Formula  System  Method  Remark  Solute segregation energy to the energetically preferred site from a substitutional site in bulk Al3Sc (negative if bound) [eV]
Si_Al at the Al3Sc(111)//Ru(0001) CSL interface  area per solute 0.87 nm², surface cell ratio 3:13, relative rotation 16.1°, residual Ru strain 2.7% / 2.7%  DFT-r2SCAN  not checked against measurements; an idealized interface, with no sites tried inside the Ru  -0.42